DFT results

Within DFT-PBEsol, B substituting for Si at the (101) twin boundary in C54 TiSi2 (1.24 solute atoms per nm², with a the shortest axis and c the longest) (remark: not checked against measurements) is found to have a segregation energy from the same sort of site in bulk TiSi2 (negative if bound) (most stable site) of -0.72 eV.